Calculated properties

Calculations on Ge2N2O (#44) (-1.5% uniaxial strain parallel to [010]) with PBE yield a hole effective mass (harmonic mean over directions) of 1.365 mₑ, a ΔE vs. the undeformed cell of 1.531 meV atom⁻¹ and a uniaxial stress (+ tensile, − compressive) of -2.196 GPa. With LDA, we obtain for AlNbO4 (#115) (remark: doubtful) a hole effective mass (harmonic mean over directions) of 1.059 mₑ. Calculations on GaAl4P4As (#160) (at a pressure of 2 GPa) with r2SCAN yield a hole effective mass (harmonic mean over directions) of 0.351 mₑ. With PBEsol, we obtain for Ga2AlN3 (#44) a hole effective mass (harmonic mean over directions) of 0.470 mₑ. With PBEsol, we obtain for HfZr2TiO8 (#3) (at a pressure of 1.5 GPa) (remark: doubtful) a hole effective mass (harmonic mean over directions) of 2.833 mₑ. Calculations on hexagonal Na3Sb (P63/mmc) (+1.5% biaxial strain in the (0001) plane) with r2SCAN yield a hole effective mass (harmonic mean over directions) of 0.337 mₑ, a ΔE vs. the undeformed cell of 2.383 meV atom⁻¹ and a mean in-plane normal stress in the tension-positive convention of 0.843 GPa. With PBEsol, we obtain for LaScO3 (#62) (in the LaLuO3 lattice) a hole effective mass (harmonic mean over directions) of 1.527 mₑ. Calculations on ordered Sn0.125Si0.875C (#160) (+1.2% shear deformation between [0001] and [1-100]) with GFN1-xTB (tight binding) yield a hole effective mass (harmonic mean over directions) of 1.565 mₑ. With r2SCAN, we obtain for AgCu3O2 (#64) (biaxially strained by -1% in the (001) plane) a hole effective mass (harmonic mean over directions) of 0.526 mₑ, a ΔE vs. the undeformed cell of 0.427 meV atom⁻¹ and a mean in-plane normal stress in the tension-positive convention of -0.471 GPa. Calculations on Al2InGaO6 (P-6m2) (on the lattice of Sc2InGaO6) with PBEsol yield a hole effective mass (harmonic mean over directions) of 1.657 mₑ. Calculations on ordered Cd0.5Zn0.5Te (#156) (biaxially strained by +1.6% in the (0001) plane) with PBE+D3(BJ) yield a hole effective mass (harmonic mean over directions) of 0.208 mₑ. Calculations on AuAlO2 (#166) with PBEsol+U+D3 (remark: doubtful) yield a hole effective mass (harmonic mean over directions) of 0.415 mₑ.